DFT results

compound, space group, case, method, work function Φ [eV]
K3Sc4Te8, C2/m, (001) slab, r2SCAN+rVV10, 6.2
Nb3V7O20, Cm, (010) slab, r2SCAN, 5.4
LaTa2O6, C2/m, (20-1) slab, r2SCAN, 4.0
Ho2Pt, Pnma, (112) slab, r2SCAN, 3.4
V4N5, I4/m, (130) surface, r2SCAN, 4.3
Zr3Ti2Si3, Pnma, (111) slab, r2SCAN, 3.8
Cs2Au, P63/mmc, (10-12) slab, r2SCAN+rVV10, 1.9
Nd3Y2Ge3, P63/mcm, (10-11) slab, r2SCAN, 3.0
Ta2Nb3Te4, C2/m, (10-1) slab, r2SCAN, 4.1
NiPt, R-3m, (01-12) surface, r2SCAN, 5.2
ZrWGe4, P6422, (10-10) slab, r2SCAN, 4.3
SnTe3, P4/mmm, (114) slab, r2SCAN+rVV10, 4.7
NiPd5, P4/nmm, (102) slab, r2SCAN, 4.8
Ca2Pd6Si, R-3m, (0001) slab, LDA, 4.8
Sc2TaNb20S40, P-1, (001) surface, LDA, 5.3
Sc3Ag2Zn2, I4/mmm, (107) slab, r2SCAN, 3.9